Computed values

Formula  Symmetry  System  Functional  Remark  Result  measured
SrBiBS4  C2/m  (001) surface, 14.6 Å film  r2SCAN+D3(BJ)-ATM+SOC  doubtful: it includes the strain energy of another functional's geometry  surface energy 0.23 J/m²  -
Al6P5Sb  C2  (100) surface, 11.8 Å film  HSE06  -  computed band-gap energy 1.52 eV  -
Ca₂Ga₃Ir₄Zn  P4̄m2  Ir_Zn⁰, 40-atom supercell, elemental reference states  vdW-DF-cx  doubtful: it includes the strain energy of another functional's geometry  E_f 1.28 eV  -
MnTe₆Ti₂  P3̄m1  -  BEEF-vdW  -  density of states N(E) averaged over approximately EF ± 0.4 eV 0.620 states/eV per atom; DOS spin polarization near EF 2.36 %; maximum local spin moment 3.120 Bohr magnetons  -
NiPdPtSc  Pmmm  Fe_Pd, 1 out of 8  r2SCAN  -  substitution energy E_sub 0.78 eV  -
anti-CdI2-type OTi₂  P3̄m1  S_O, 1 out of 9  AM05  -  density of states N(E) averaged over approximately EF ± 0.4 eV 0.476 states/eV per atom  -
Cu₂GaZr  Fm3̄m  Hg_Ga, 1 out of 8  PBEsol  -  density of states N(E) averaged over approximately EF ± 0.4 eV 0.287 states/eV per atom  -
Ba₂Ga₁₀Ir₃Rh  Cm  -  HSE06  -  volume 20.4 Å^3/atom  -
AgY₄Zn  P4/mmm  (110) slab, d_slab = 10.0 Å  PBEsol  -  density of states N(E) averaged over approximately EF ± 0.2 eV 1.347 states/eV per atom  -
Bi₂NiO₆  Pnnm  V_O⁰ (site 2 of 2), cell size N_atoms = 36  r2SCAN  -  density of states N(E) averaged over approximately EF ± 0.4 eV 0.183 states/eV per atom; DOS spin polarization near EF -1.75 %; net spin magnetization integrated over the cell 0.639 Bohr magnetons; maximum local spin moment 0.746 Bohr magnetons  -
c-Hf₃N₄  -  Li_Hf, 1 out of 12  HSE06  -  computed largest eigenvalue gap in the neighborhood of the Fermi level 2.070 eV; computed energy gap between occupied and unoccupied states 0.000 eV  undoped Hf3N4 (cubic (c-Hf3N4), I-43d): band gap 1.8 eV
Ag₂SSe₃SiSr  P1  V_Se⁰ (site 1 of 3), 32-atom supercell, elemental reference states  r2SCAN  -  E_f 2.04 eV  -
N₅Ti₂Zr₃  I4/mmm  V_Zr⁰ (site 1 of 2), cell size N_atoms = 50  PBEsol  -  density of states N(E) averaged over approximately EF ± 0.4 eV 0.356 states/eV per atom  -
InLa₄Te₃  I4/mmm  (100) slab, d_slab = 16.0 Å  PBEsol  -  density of states N(E) averaged over approximately EF ± 0.2 eV 0.484 states/eV per atom  -
GeLa₂NiO₆  C2/m  Si_Ge, 1 out of 4  r2SCAN+rVV10  not the ground state; doubtful: it includes the strain energy of another functional's geometry  substitution energy E_sub -3.08 eV  -
SrLa2O4  Fd-3m  Ba substituting for La, 1 in 8  HSE06  -  computed largest eigenvalue gap in the neighborhood of the Fermi level 4.298 eV; net spin magnetization integrated over the cell 1 Bohr magnetons; maximum local spin moment 0.259 Bohr magnetons  -
Pt₁₄VZn  P4/mmm  Ni_Pt (site 1 of 5), 1 out of 28  r2SCAN  -  a 5.509 angstrom; unit cell dimension c 7.841 angstrom; mean dopant–neighbour distance over the 12 closest atoms 2.750 angstrom; ΔV/V (per-atom volumes) -0.697 %  -
In₂Ir₂Sr  I4/mmm  -  SevenNet-l3i5 (machine-learned potential)  -  volume 23.3 Å^3/atom  -
CoMnRhZn  F4̄3m  Co_Mn⁰, cell size N_atoms = 32  r2SCAN+rVV10  -  density of states N(E) averaged over approximately EF ± 0.4 eV 0.835 states/eV per atom; DOS spin polarization near EF -32.18 %; net spin magnetization integrated over the cell 41.33 Bohr magnetons; maximum local spin moment 3.604 Bohr magnetons  -
AuSb₂Sn₄  C2/m  (100) slab, d_slab = 11.9 Å  PBEsol  -  workfunction 3.95 eV  -
Mo2Ir5Pt  Amm2  Ti substituting for Mo (site 2 of 2), 1 in 8  HSE06  -  density of states N(E) averaged over approximately EF ± 0.4 eV 0.518 states/eV per atom  -
BiO₄P  Cmcm  -  HSE06  -  computed band-gap energy 5.23 eV  BiO4P (phase not stated): band gap 3.85 eV
BrCdCl₂Cs  P4/mmm  S_Cl, 1 out of 12  r2SCAN  -  net spin magnetization integrated over the cell 1 Bohr magnetons; maximum local spin moment 0.703 Bohr magnetons  -
AlGaS₃  Pnma  -  HISS  -  electron effective mass 0.57 m_0  -
I₄Na₂Pb  Cmmm  Sb_Pb, 1 out of 4  rMS-RPBEl  -  computed largest eigenvalue gap in the neighborhood of the Fermi level 2.004 eV; computed energy gap between occupied and unoccupied states 0.000 eV  -
Y2InN  Cmcm  (001) surface, 9.6 Å film  TM  -  density of states N(E) averaged over approximately EF ± 0.2 eV 0.581 states/eV per atom  -
SrNi2Ga2  Cmme  -  r2SCAN+rVV10  -  density of states N(E) averaged over approximately EF ± 0.4 eV 0.582 states/eV per atom  -
BrCuINa  P3m1  (112̄0) slab, d_slab = 4.3 Å  HSE06  -  ionization potential (IP) 5.94 eV  -
CaYZn₁₀  Pmmm  -  LDA  -  density of states N(E) averaged over approximately EF ± 0.4 eV 0.322 states/eV per atom  -
Ca₂Pd₂Si  Fdd2  Si_Pd⁰, cell size N_atoms = 30  PBEsol  -  density of states N(E) averaged over approximately EF ± 0.4 eV 0.404 states/eV per atom  -
Rb₂S₄SnTh  P2/m  Cs_Rb (site 2 of 2), 1 out of 8  r2SCAN+rVV10  -  substitution energy E_sub 0.00 eV  -
Ag₃Ti₂  P4/nmm  (110) slab, d_slab = 7.1 Å  r2SCAN  -  magnetic moment per atom 0.46 μB per atom  -